Calculated properties

| compound | symmetry | functional | result |
|---|---|---|---|
| cubic Ir1 Ru1 Sc2 | Fm-3m | DFT (r2SCAN) | λ⟨ω²⟩ (r2SCAN) 91 meV²; ωln 19.7 meV |
| La3AlO | Pm-3m | DFT (r2SCAN) | λ⟨ω²⟩ (r2SCAN) 97 meV²; ωln 13.0 meV |
| hexagonal Pb3 S1 Zr5 | P63/mcm | DFT (r2SCAN) | λ⟨ω²⟩ (r2SCAN) 105 meV²; logarithmic average phonon frequency ω_log in r2SCAN 14.7 meV |
| trigonal H1 Li3 Pd2 | P-3m1 | DFT (r2SCAN) | λ⟨ω²⟩ (r2SCAN) 100 meV²; logarithmic average phonon frequency ω_log in r2SCAN 17.4 meV; thermodynamic critical magnetic field at 0 K 0 mT |